[HSE] 4H-SiC (space group P63mc), Cl on C's site next to Ga on Si's site, 4H polytype, charge +1, spin 1/2, on the hexagonal site of C and the hexagonal site of Si, about Cs symmetry, nucleus: Si with 4 C at 1.87 to 1.90 Å, 3.15 Å from the atom with the most spin, mean of 2 alike: net spin on the atom (in its Voronoi cell) = 0.014 electrons, net s spin on the atom (in its PAW sphere) = 0.003 electrons, net p spin on the atom (in its PAW sphere) = 0.004 electrons, net d spin on the atom (in its PAW sphere) = 0.001 electrons